* amorphous InGaZnO4 (cooled at 3 K/ps), O atom (bonded to 1 In, 1 Ga and 1 Zn; 2.69 Å from the defect) at an O vacancy (charge 0; the missing O was bonded to 1 Ga and 2 Zn; nearest metals Ga at 1.4 Å, Zn at 1.8 Å, Zn at 1.9 Å, Ga at 2.9 Å and Ga at 3.0 Å): LAK on r2SCAN geometries (remark: such values missed their lab check; a learned potential made the glass) C_Q(¹⁷O) 4.77 MHz